Calculated properties

Compound, Case, Theory, Remark, Result
clean (2 × 1) Si(001) surface, "band of the antisymmetric Si-H stretch of SiH3 bonded to Ge (2 modes per cell) at the reacting site after the step SiH4(g) → SiH3* + H* (at neighbouring atoms of two dimers in one row (bare Si and bare Ge)), cell area 2.4 nm²", rev-vdW-DF2, not checked against measurements; the product may have lower forms, "infrared intensity (per cell, field normal to the surface) 10 km/mol"
OH-terminated α-Al2O3(0001) with 15.3 bridging OH nm⁻², "band of the O-H stretch of weakly hydrogen-bonded OH bonded to two Al (2 modes per cell) at the reacting site after the step O-H* + SiCl4 → O-SiCl3* + HCl, cell area 1.4 nm²", r2SCAN+rVV10, not checked against measurements; the product may have lower forms, "infrared intensity (per cell, field normal to the surface) 150 km/mol"
β-Si3N4(0001) with NH2 and NH coverages of 6.0 and 6.0 nm⁻², "band of the symmetric N-H stretch of weakly hydrogen-bonded NH2 bonded to Si (the lower in wavenumber of 2 such; 2 modes per cell) at the reacting site after the step N-H* + MoCl5 → N-MoCl4* + HCl, cell area 1.5 nm²", rev-vdW-DF2, not checked against measurements; the product may have lower forms, "infrared intensity (per cell, field normal to the surface) 55 km/mol"
low-cristobalite SiO2(101) (single-silanol coverage: 4.9 nm⁻²), "band of the Si-O stretch of OH bonded to Hf and Si (mixed with the motion of the slab's own bonds; one mode per cell) at the reacting site before the step O-HfCl3* + H2O → O-HfCl2(OH)* + HCl (earlier: HfCl4 binds at O-H and loses Cl as HCl), cell area 1.6 nm²", rev-vdW-DF2, "not checked against measurements; less sure, as it couples to atoms that were held", "infrared intensity (per cell, field normal to the surface) 37 km/mol"
clean Si0.75Ge0.25(001)-2×1, "band of the bend of SiH bonded to Ge and two Si (2 modes per cell) at the reacting site after the step Si2H6(g) → Si2H5* + H* (at the two atoms of one dimer (bare Si and bare Si)), 2.4 nm² cell", rev-vdW-DF2, not checked against measurements; the product may have lower forms, "infrared intensity (per cell, field normal to the surface) 0.1 km/mol"
"hydroxylated hexagonal La2O3(0001), with 10.0 OH per nm²", "band of the bend of OH bonded to two La (mixed with the bend of OH bonded to three La; the lower in wavenumber of 2 such; one mode per cell), 1.2 nm² cell", r2SCAN+rVV10, not checked against measurements; one of several forms of this termination, "infrared intensity (per cell, field normal to the surface) 12 km/mol"
H/Ge(100)-(2×1) at 1 ML coverage (one H on each dimerized Ge), "band of the symmetric Hf-N stretch of N bonded to two C and Hf (mixed with the rock of CH3 bonded to N; one mode per cell) at the reacting site after the step Ge-H* + Hf(NMe2)4 → Ge-Hf(NMe2)3* + HNMe2, cell area 1.3 nm²", rev-vdW-DF2, not checked against measurements; the product may have lower forms, "infrared intensity (per cell, field normal to the surface) 1.6 km/mol"
(10-10) surface of AlN with one NH2 group bonded to each outermost aluminum and one hydrogen atom to each outermost nitrogen, "band of the scissor of NH2 bonded to Al (one mode per cell) at the reacting site after the step N-H* + Hf(NEtMe)4 → N-Hf(NEtMe)3* + HNEtMe, cell area 0.9 nm²", GGA-PBEsol, "not checked against measurements; the product may have lower forms; rough, from few k-points", "infrared intensity (per cell, summed over both in-plane directions) 40 km/mol"